DFT results

A neutral In vacancy (VIn) (site 2 of 5) in trigonal In5AlN6 (P3m1) (36-atom simulation cell) was studied in GGA-PBE, where its mean outward shift of the defect site's first shell of neighbours equals 0.210 Å and its largest shift of a host atom equals 0.278 Å.
Within GGA-PBE, a neutral As vacancy (VAs) in cubic Mo6InAs (Pm-3) (32-atom simulation cell, with respect to the elemental phases) is found to have a formation energy of 2.91 eV.
monoclinic Ga5AlP5As (Pm) was studied in GFN1-xTB (tight binding), where its bulk modulus equals 67 GPa.
trigonal AlVC2 (P3m1) (+2% biaxial strain in the (0001) plane, indexed on the ordered cell) was studied in GGA-PBEsol, where its density of states within about 0.4 eV of the Fermi level equals 0.355 states/eV per atom.